Ga5P4Sb (I-4)
functional: r2SCAN+D3(BJ)
hole mass (harmonic mean over directions): 0.202 m_e